{"compound": "CaIn2TiO6", "space_group": "R3", "method": "DFT (r2SCAN)", "static dielectric constant": 16.9}
{"compound": "Sr4CoSbO8", "space_group": "Cmmm", "method": "r²SCAN+U and HSE06", "remark": "has imaginary modes", "static dielectric constant": 19.6}
{"compound": "CaMo2O4", "space_group": "Fd-3m", "method": "PBEsol+U", "static dielectric constant": 9.4}
{"compound": "dolomite CaMg(CO3)2", "method": "DFT (r2SCAN)", "static dielectric constant": 7.5, "observed": "static permittivity 8 (dolomite)"}
{"compound": "MgZn3Te4", "space_group": "I-42m", "method": "r²SCAN and r²SCAN+rVV10", "static dielectric constant": 9.5}
{"compound": "K2NaCuF6 elpasolite", "method": "r²SCAN and HSE06", "static dielectric constant": 6.5}
{"compound": "Ba2LaRuO6", "space_group": "R-3", "method": "r²SCAN and HSE06", "static dielectric constant": 28.6}
{"compound": "IrTe6I3", "space_group": "R-3c", "method": "r²SCAN and r²SCAN+rVV10", "static dielectric constant": 24.5}
{"compound": "Zn2GaAsO6", "space_group": "C2/c", "method": "DFT (r2SCAN)", "static dielectric constant": 11.9}
{"compound": "Ba3Ho2Cu2PtO10", "space_group": "C2/m", "method": "r²SCAN and HSE06", "static dielectric constant": 14.6}
{"compound": "BaAg2SnSe4", "space_group": "I222", "method": "r²SCAN and r²SCAN+rVV10", "static dielectric constant": 12.5}
{"compound": "MgSc2MoO6", "space_group": "P1", "method": "r²SCAN+U and HSE06", "static dielectric constant": 16.0}
{"compound": "Ba2YAg5S6", "space_group": "C2/m", "method": "DFT (r2SCAN)", "static dielectric constant": 14.4}
{"compound": "RbNdO2", "space_group": "R-3m", "method": "DFT (r2SCAN)", "static dielectric constant": 16.9}
{"compound": "BaSn2O3", "space_group": "C2/c", "method": "DFT (r2SCAN)", "static dielectric constant": 18.3}
{"compound": "MgS", "space_group": "R3m", "method": "DFT (r2SCAN)", "static dielectric constant": 6.3, "observed": "MgS (rock salt, Fm-3m): static permittivity 11"}
{"compound": "Cs2CrH4F10", "space_group": "P21/c", "method": "r²SCAN+U and HSE06", "static dielectric constant": 5.3}
{"compound": "Gd3Y5O12", "space_group": "P1", "method": "r²SCAN and HSE06", "static dielectric constant": 13.1}
{"compound": "LaCuW2O8", "space_group": "P-1", "method": "DFT (r2SCAN)", "static dielectric constant": 14.9}
{"compound": "CuMnVO4", "space_group": "Cmcm", "method": "r²SCAN+U and HSE06", "static dielectric constant": 16.2}
{"compound": "Mg2B24C", "space_group": "P-4n2", "method": "DFT (r2SCAN)", "static dielectric constant": 10.2}
{"compound": "Nb2MoO8", "space_group": "P1", "method": "DFT (r2SCAN)", "static dielectric constant": 22.6}
{"compound": "NaBeAs", "space_group": "P6_3/mmc", "method": "DFT (r2SCAN)", "static dielectric constant": 10.9}
{"compound": "CaAuF4", "space_group": "I4/mcm", "method": "r²SCAN and HSE06", "static dielectric constant": 6.6}